First-principles data

Task: estimate the PBEsol result for a neutral aluminum vacancy (site 3 of 3) in HfCo4Al3 (#123) (32-atom cell, from the pure elements).
Answer: formation energy E_f 3.21 eV

Task: estimate the HSE06 result for the neutral thallium self-interstitial in HgTl2F2 (#139) (25-atom cell, from the pure elements) (remark: doubtful: it includes the strain energy of another functional's geometry).
Answer: formation energy E_f 1.60 eV

Q: What does MACE-MPA-0 (machine-learned potential) give for a neutral molybdenum vacancy (3-fold site) in TaNbMo2C3 (#160) (28-atom cell, from the pure elements)?
A: The formation energy E_f is 2.27 eV.

Task: estimate the r²SCAN result for a neutral Co vacancy (site 2 of 4) in Hf3Co8Cu (R3m) (36-atom cell, from the pure elements) (remark: doubtful).
Answer: formation energy E_f 2.10 eV

Q: What does PET-OMat-S (machine-learned potential) give for a neutral oxygen vacancy (site 1 of 2) in Zr4O (#148) (30-atom cell, Zr-rich)?
A: The formation energy E_f is 0.11 eV.

Q: What does N12 give for a neutral Ge vacancy in Ti6GeSi2 (P31m) (54-atom cell, from the pure elements) (remark: doubtful: it includes the strain energy of another functional's geometry)?
A: The formation energy E_f is 3.40 eV.

Task: estimate the LDA result for a neutral lithium interstitial defect in K2ZnO2 (#72) (30-atom cell, from the pure elements) (remark: doubtful: it includes the strain energy of another functional's geometry).
Answer: formation energy E_f 0.93 eV

Task: estimate the PBEsol result for a neutral oxygen vacancy (site 3 of 3) in LiBa5Nb4O15 (#166) (25-atom cell, from the pure elements).
Answer: formation energy E_f 6.17 eV